Calculated properties

Q: What does DFT (LDA) give for orthorhombic Y2AuCu [Amm2]?
A: The formation energy is -0.58 eV atom⁻¹.